First-principles data

| crystal | system | functional | remark | result |
|---|---|---|---|---|
| low-density amorphous structure of InGaZnO₄ at 4.75 grams per cubic centimetre | In atom (bonded to 5 O and 1 H; to 5 O without the defect; 2.21 Å from the defect) at interstitial H (charge -1; as H on metal; nearest metals Zn at 1.7 Å, In at 2.2 Å, In at 2.2 Å, Ga at 2.9 Å and In at 3.3 Å) | HSE06 on r²SCAN geometries | such values missed their lab check, which had only other elements; a learned potential made the glass; usually not the lowest form at this charge; includes a lasting rearrangement of the glass | indium-115 quadrupolar coupling C_Q -238 MHz |
| a-In₂O₃ | In atom (bonded to 5 O; 3.18 Å from the defect) at an O vacancy (charge +2; the missing O was bonded to 4 In; nearest metals In at 2.0 Å, In at 2.4 Å, In at 2.5 Å, In at 2.7 Å and In at 3.2 Å) | DFT-r2SCAN | such values missed their lab check, which had only other elements; a learned potential made the glass; includes a lasting rearrangement of the glass | indium-115 quadrupolar coupling C_Q 163 MHz; EFG asymmetry parameter η 0.64 |
| amorphous In-Ga oxide (In:Ga = 2:1) | In atom (bonded to 6 O; 3.26 Å from the defect) at interstitial H (charge -1; as a hydroxyl; nearest metals In at 2.5 Å, Ga at 2.5 Å, In at 2.6 Å, In at 2.6 Å and In at 2.9 Å) | HSE06 on r²SCAN geometries | such values missed their lab check, which had only other elements; a learned potential made the glass; it may ionize in a larger cell; metals trap two of the electrons, and in HSE06 such forms are almost never as stable as charge +1; includes a lasting rearrangement of the glass | indium-115 quadrupolar coupling C_Q 263 MHz |